{"compound": "Cr6IrSi", "space_group": "Pm-3", "system": "no spin", "method": "r²SCAN", "volumetric mass density [g/cm³]": 9.37, "atomization energy per atom [eV/atom]": 4.11, "density of states at the Fermi level [per eV per atom]": 0.802}
{"compound": "yttrium zirconium sulfide (YZrS2)", "space_group": "#166", "method": "r²SCAN", "volumetric mass density [g/cm³]": 5.24, "ΔE vs. competing phases [meV per atom]": 152, "density of states at the Fermi level [per eV per atom]": 0.46}
{"compound": "indium tin fluoride (InSnF3)", "space_group": "#160", "method": "r²SCAN", "volumetric mass density [g/cm³]": 4.04, "ΔE vs. competing phases [meV per atom]": 110, "atomization energy per atom [eV/atom]": 3.79}
{"compound": "ordered CsTe0.5Se1.5", "space_group": "#8", "method": "r2SCAN+rVV10", "volumetric mass density [g/cm³]": 4.26, "ΔE vs. competing phases [meV per atom]": 55, "atomization energy per atom [eV/atom]": 2.86}
{"compound": "SrPd3B2", "space_group": "P6/mmm", "method": "r²SCAN", "volumetric mass density [g/cm³]": 8.24, "ΔE vs. competing phases [meV per atom]": 225, "atomization energy per atom [eV/atom]": 4.74, "density of states at the Fermi level [per eV per atom]": 0.51}
{"compound": "NaLi4CuN2", "space_group": "Imm2", "method": "r²SCAN", "volumetric mass density [g/cm³]": 2.56, "ΔE vs. competing phases [meV per atom]": 34, "atomization energy per atom [eV/atom]": 2.93}
{"compound": "PdTeS", "space_group": "#29", "method": "PBEsol", "volumetric mass density [g/cm³]": 6.92, "density of states at the Fermi level [per eV per atom]": 0.30}
{"compound": "silver oxide (AgO)", "space_group": "#12", "measured": "AgO (P21/c): density = 7.5 g/cm³ (298 K)", "method": "r²SCAN", "volumetric mass density [g/cm³]": 7.72, "ΔE vs. competing phases [meV per atom]": 23, "atomization energy per atom [eV/atom]": 2.99, "density of states at the Fermi level [per eV per atom]": 0.20}
{"compound": "LiPS4", "space_group": "C2/m", "method": "r2SCAN+rVV10", "volumetric mass density [g/cm³]": 1.95, "ΔE vs. competing phases [meV per atom]": 40, "atomization energy per atom [eV/atom]": 3.45}
{"compound": "lithium antimonide (Li2Sb)", "space_group": "#63", "measured": "Li2Sb (Mg2Ga type, P-62c): density = 3.79 g/cm³ (directly measured density)", "method": "r2SCAN+rVV10", "volumetric mass density [g/cm³]": 3.69, "atomization energy per atom [eV/atom]": 2.58, "density of states at the Fermi level [per eV per atom]": 0.104}
{"compound": "(NF3)(BrF5)", "space_group": "#11", "method": "r2SCAN+D4", "volumetric mass density [g/cm³]": 2.70, "ΔE vs. competing phases [meV per atom]": 7}
{"compound": "osmium copper aluminum silicide (OsCu2AlSi)", "space_group": "#107", "method": "r²SCAN", "volumetric mass density [g/cm³]": 9.95, "ΔE vs. competing phases [meV per atom]": 61, "atomization energy per atom [eV/atom]": 5.10, "density of states at the Fermi level [per eV per atom]": 0.24}